Computed values

Ag2AlInTe4 (I-4, #82); WC (remark: doubtful: it includes the strain energy of another functional's geometry); mixing energy relative to AgInTe2 and AgAlTe2 in the I-42d structure: 0.677 meV atom⁻¹